Calculated properties

Formula, Symmetry, Case, Theory, Remark, Result
WMoS3Te, Pm, "sheet, 1 layer", LDA, doubtful: it includes the strain energy of another functional's geometry, ΔH_f -0.80 eV/atom
TiMo2NbSe8, Pmm2, -, HSE, -, density of states within about 0.4 eV of the Fermi energy 0.373 states/eV per atom
FeCo4Ga3, R-3m, "neutral Co vacancy (14-fold site), 32-atom cell", GGA-PBEsol, -, average outward displacement of the defect's nearest neighbors -0.023 Å; displacement d_max of the most displaced host atom 0.078 Å
Ba3SrLa2O6, C2, -, MACE-MPA-0 (machine-learned potential), -, ΔH_f -2.75 eV/atom